First-principles data

Crystal  Symmetry  System  Theory  Remark  A_iso(¹³⁹La) [MHz]  Axial component T of the ¹³⁹La A-tensor (A∥ = a_iso + 2T) [MHz]
hexagonal La₂O₃  P3̄m1  Zr at the La position neighboring H at an interstitial site, charge +1, spin 1/2, about C1 symmetry, nucleus: La with 7 O at 2.33 to 2.94 Å and 1 H at 2.71 Å, 2.71 Å from the atom with the most spin  r²SCAN on HSE06 geometries  hardly checked against measurements for such a metal; this charge is never the stable one; the isotropic part lacks core polarization  42.4  6.91